Simulation summary

w-ZnO:Be with Be at 16.7% of cation sites, zero stress, one Zn40Be8O48 special quasirandom structure (SQS), single-domain / DFT (PBEsol) (remark: not checked against measurements) / piezoelectric coefficient e33: 1.13 C m⁻² / piezoelectric coefficient e31: -0.60 C m⁻² / piezoelectric coefficient e15: -0.45 C m⁻² / piezoelectric modulus e31,f of a laterally clamped film: -1.12 C m⁻²
scandium-doped wurtzite AlN, 41.7% of cation sites, column-ordered along the c direction, Al28Sc20N48 supercell, cell relaxed to zero stress, no domain walls / hybrid DFT (HSE06) / piezoelectric coefficient e33: 2.98 C m⁻² / piezoelectric coefficient e31: -0.80 C m⁻² / piezoelectric coefficient e15: -0.21 C m⁻² / piezoelectric modulus e31,f of a laterally clamped film: -3.04 C m⁻²
wurtzite AlN with Gd on 4.17% of the cation sites, stress-free, one quasi-random Al46Gd2N48 cell, single domain / DFT-LDA (remark: not checked against measurements) / piezoelectric coefficient e33: 1.69 C m⁻² / piezoelectric coefficient e31: -0.67 C m⁻² / piezoelectric coefficient e15: -0.39 C m⁻² / piezoelectric modulus e31,f of a laterally clamped film: -1.24 C m⁻²
cation–anion codoped Pca2₁ Hf0.5Zr0.5O2 (V on 12.5% of cation sites, N on 6.25% of anion sites), stress-free, one Hf14Zr14V4O60N4 SQS, monodomain, 1 = long axis, 3 = polarization direction with fluorite as the nonpolar reference / DFT (PBEsol) (remark: not checked against measurements) / piezoelectric coefficient e33: -1.97 C m⁻² / piezoelectric coefficient e31: -2.98 C m⁻² / piezoelectric coefficient e32: -1.95 C m⁻² / piezoelectric coefficient e15: -0.50 C m⁻² / piezoelectric coefficient e24: 0.63 C m⁻²
12.5 cat% Y-doped polar orthorhombic ZrO2 (Pca21) with charge-compensating vacancies on 3.12% of the oxygen sites and dopants sequentially filling neighboring cation layers perpendicular to the c axis, cell and ions relaxed to zero stress, Zr28Y4O62 cell, single-domain state, 1 along the long axis, 3 along P measured from the fluorite phase / r2SCAN+rVV10 (remark: not checked against measurements; the polar phase is strongly distorted; functionals disagree widely) / piezoelectric coefficient e33: 0.82 C m⁻²
polar orthorhombic ZrO2 with Sn substituting for 3.12% of the cations, stress-free, one Zr31SnO64 SQS, monodomain, 1 = long axis, 3 = polarization direction with fluorite as the nonpolar reference / r2SCAN+rVV10 (remark: not checked against measurements) / piezoelectric coefficient e33: -1.83 C m⁻² / piezoelectric coefficient e31: -2.00 C m⁻² / piezoelectric coefficient e32: -2.01 C m⁻² / piezoelectric coefficient e15: -0.31 C m⁻² / piezoelectric coefficient e24: 0.68 C m⁻²
cation-codoped polar orthorhombic ZrO2 containing Lu (6.25% of cation sites) and Nb (6.25% of cation sites), stress-free, one Zr28Lu2Nb2O64 SQS, monodomain, 1 = long axis, 3 = polarization direction with fluorite as the nonpolar reference / DFT (r2SCAN) (remark: not checked against measurements) / piezoelectric coefficient e33: -1.52 C m⁻² / piezoelectric coefficient e31: -2.18 C m⁻² / piezoelectric coefficient e32: -1.95 C m⁻² / piezoelectric coefficient e15: -0.33 C m⁻² / piezoelectric coefficient e24: 0.78 C m⁻²
wurtzite ZnO with Hf on 2.08% of the cation sites and compensating vacancies on 2.08% of the cation sites, stress-free, one quasi-random Zn46HfO48 cell, single domain / DFT (PBEsol) (remark: not checked against measurements; the gap is narrow, which makes responses unsure) / piezoelectric coefficient e33: 1.42 C m⁻² / piezoelectric coefficient e31: -0.54 C m⁻² / piezoelectric coefficient e15: -0.46 C m⁻² / piezoelectric modulus e31,f of a laterally clamped film: -1.30 C m⁻²
Li-substituted wurtzite ZnO, 8.33% on cation sites, with 4.17% of O sites vacant to compensate, zero stress, one Zn44Li4O46 special quasirandom structure (SQS), single-domain / DFT-LDA (remark: not checked against measurements) / piezoelectric coefficient e33: 1.30 C m⁻² / piezoelectric coefficient e31: -0.59 C m⁻² / piezoelectric coefficient e15: -0.48 C m⁻² / piezoelectric modulus e31,f of a laterally clamped film: -1.25 C m⁻²
wurtzite AlN alloyed with In at 8.33% of cation sites, with In filling contiguous (0001) planes in turn, Al44In4N48 supercell, cell relaxed to zero stress, no domain walls / r2SCAN+rVV10 (remark: not checked against measurements) / piezoelectric coefficient e33: 1.42 C m⁻² / piezoelectric coefficient e31: -0.59 C m⁻² / piezoelectric coefficient e15: -0.35 C m⁻² / piezoelectric modulus e31,f of a laterally clamped film: -0.99 C m⁻²
Pca2₁ Hf0.5Zr0.5O2 with 12.5% Gd on cation sites, compensated by vacancies on 3.12% of O sites, one Hf14Zr14Gd4O62 quasi-random supercell as a single-domain (111) film, equibiaxial strain of -2%, Voigt axes set with 1 on the long axis and 3 on the polarization vector counted from the fluorite structure / DFT (PBEsol) (remark: not checked against measurements) / piezoelectric coefficient e33: -1.10 C m⁻² / piezoelectric coefficient e31: -0.37 C m⁻² / piezoelectric coefficient e32: -1.09 C m⁻² / piezoelectric coefficient e15: 0.12 C m⁻² / piezoelectric coefficient e24: 0.73 C m⁻²
wurtzite Al0.67Sc0.33N with 2.08% Zn and 2.08% Si on the cation sublattice, zero stress, one Al30Sc16SiZnN48 special quasirandom structure (SQS), single-domain / DFT (r2SCAN) (remark: not checked against measurements) / piezoelectric coefficient e33: 2.42 C m⁻² / piezoelectric coefficient e31: -0.70 C m⁻² / piezoelectric coefficient e15: -0.24 C m⁻² / piezoelectric modulus e31,f of a laterally clamped film: -2.17 C m⁻²
cation–anion codoped Pca2₁ Hf0.5Zr0.5O2 (Y on 6.25% of cation sites, F on 3.12% of anion sites), stress-free, one Hf15Zr15Y2O62F2 SQS, monodomain, 1 = long axis, 3 = polarization direction with fluorite as the nonpolar reference / r2SCAN+rVV10 (remark: not checked against measurements) / piezoelectric coefficient e33: -1.45 C m⁻² / piezoelectric coefficient e31: -1.50 C m⁻² / piezoelectric coefficient e32: -1.59 C m⁻² / piezoelectric coefficient e15: -0.23 C m⁻² / piezoelectric coefficient e24: 0.66 C m⁻²
wurtzite AlN with 12.5% Ca and 12.5% Zr on the cation sublattice, zero stress, one Al36Ca6Zr6N48 special quasirandom structure (SQS), single-domain / DFT (r2SCAN) (remark: not checked against measurements) / piezoelectric coefficient e33: 1.92 C m⁻² / piezoelectric coefficient e31: -0.65 C m⁻² / piezoelectric coefficient e15: -0.28 C m⁻² / piezoelectric modulus e31,f of a laterally clamped film: -1.56 C m⁻²
HfO2 in the polar orthorhombic Pca2_1 phase, (101) film with εxx = εyy = +2% in the film plane, monodomain, index 1 for the long axis, index 3 for the polarization direction relative to fluorite / DFT (PBEsol) (remark: not checked against measurements) / piezoelectric coefficient e33: -1.40 C m⁻² / piezoelectric coefficient e31: -2.24 C m⁻² / piezoelectric coefficient e32: -1.46 C m⁻² / piezoelectric coefficient e15: -0.34 C m⁻² / piezoelectric coefficient e24: 0.71 C m⁻²
cation-codoped polar orthorhombic ZrO2 containing La (3.12% of cation sites) and Nb (3.12% of cation sites), stress-free, one Zr30LaNbO64 SQS, monodomain, 1 = long axis, 3 = polarization direction with fluorite as the nonpolar reference / r2SCAN+rVV10 (remark: not checked against measurements) / piezoelectric coefficient e33: -1.83 C m⁻² / piezoelectric coefficient e31: -2.00 C m⁻² / piezoelectric coefficient e32: -1.96 C m⁻² / piezoelectric coefficient e15: -0.27 C m⁻² / piezoelectric coefficient e24: 0.78 C m⁻²
charge-compensated La/Ti co-doped polar orthorhombic ZrO2 (Pca2_1) with La on 6.25% and Ti on 3.12% of cation sites and vacancies on 1.56% of O sites, stress-free, one Zr29La2TiO63 SQS, monodomain, 1 = long axis, 3 = polarization direction with fluorite as the nonpolar reference / hybrid DFT (HSE06) (remark: not checked against measurements) / piezoelectric coefficient e33: -1.52 C m⁻² / piezoelectric coefficient e31: -2.26 C m⁻² / piezoelectric coefficient e32: -1.91 C m⁻² / piezoelectric coefficient e15: -0.41 C m⁻² / piezoelectric coefficient e24: 0.60 C m⁻²
polar orthorhombic (Pca21) Hf0.75Zr0.25O2 with La on 12.5% of the cation sites and compensating vacancies on 3.12% of the O sites, stress-free, one quasi-random Hf21Zr7La4O62 cell, single domain, axis 1 the long one and 3 along the polarization as counted from fluorite / DFT (PBEsol) (remark: not checked against measurements; functionals disagree widely) / piezoelectric coefficient e33: -0.51 C m⁻²
w-Ga0.75Sc0.25N:Gd with Gd at 12.5% of cation sites, zero stress, one Ga30Sc12Gd6N48 special quasirandom structure (SQS), single-domain / r2SCAN+rVV10 (remark: not checked against measurements) / piezoelectric coefficient e33: 2.11 C m⁻² / piezoelectric coefficient e31: -0.62 C m⁻² / piezoelectric coefficient e15: -0.27 C m⁻² / piezoelectric modulus e31,f of a laterally clamped film: -1.86 C m⁻²
cation–anion codoped Pca2₁ ZrO2 (Nb on 3.12% of cation sites, N on 1.56% of anion sites), stress-free, one Zr31NbO63N SQS, monodomain, 1 = long axis, 3 = polarization direction with fluorite as the nonpolar reference / hybrid DFT (HSE06) (remark: not checked against measurements) / piezoelectric coefficient e33: -1.44 C m⁻² / piezoelectric coefficient e31: -2.28 C m⁻² / piezoelectric coefficient e32: -1.96 C m⁻² / piezoelectric coefficient e15: -0.37 C m⁻² / piezoelectric coefficient e24: 0.70 C m⁻²
polar orthorhombic (Pca21) Hf0.5Zr0.5O2 with Y on 6.25% of the cation sites, compensating vacancies on 1.56% of the O sites and uncompensated vacancies on 1.56% of the O sites, stress-free, one quasi-random Hf15Zr15Y2O62 cell, single domain, axis 1 the long one and 3 along the polarization as counted from fluorite / DFT (r2SCAN) (remark: not checked against measurements) / piezoelectric coefficient e33: -1.39 C m⁻² / piezoelectric coefficient e31: -1.52 C m⁻² / piezoelectric coefficient e32: -1.54 C m⁻² / piezoelectric coefficient e15: -0.26 C m⁻² / piezoelectric coefficient e24: 0.58 C m⁻²
wurtzite GaN with Mg on 16.7% of the cation sites and Zr on 16.7% of the cation sites, (0001) film at 0% biaxial strain, one quasi-random Ga32Mg8Zr8N48 cell, single domain / DFT (PBEsol) (remark: not checked against measurements) / piezoelectric coefficient e33: 1.79 C m⁻² / piezoelectric coefficient e31: -0.51 C m⁻² / piezoelectric coefficient e15: -0.29 C m⁻² / piezoelectric modulus e31,f of a laterally clamped film: -1.35 C m⁻²
wurtzite AlN with germanium substituted on 6.25% of cation sites and a compensating cation-vacancy concentration of 2.08% of cation sites, zero stress, one Al44Ge3N48 special quasirandom structure (SQS), single-domain / hybrid DFT (HSE06) (remark: not checked against measurements) / piezoelectric coefficient e33: 1.59 C m⁻² / piezoelectric coefficient e31: -0.66 C m⁻² / piezoelectric coefficient e15: -0.32 C m⁻² / piezoelectric modulus e31,f of a laterally clamped film: -1.12 C m⁻²
polar orthorhombic Hf0.5Zr0.5O2 with Ce substituting for 18.8% of the cations, stress-free, one Hf13Zr13Ce6O64 SQS, monodomain, 1 = long axis, 3 = polarization direction with fluorite as the nonpolar reference / DFT (r2SCAN) (remark: not checked against measurements) / piezoelectric coefficient e33: -1.30 C m⁻² / piezoelectric coefficient e31: -1.46 C m⁻² / piezoelectric coefficient e32: -1.47 C m⁻² / piezoelectric coefficient e15: -0.17 C m⁻² / piezoelectric coefficient e24: 0.69 C m⁻²